First-principles data

| formula | symmetry | system | theory | energy difference ΔE with respect to the unstrained lattice [meV/atom] | average in-plane stress (σxx + σyy)/2 (tensile > 0) [GPa] |
|---|---|---|---|---|---|
| Ge2SbGaTe5 | P3m1, trigonal | +1.5% (0001) biaxial strain | rev-vdW-DF2 | 2.416 | 0.932 |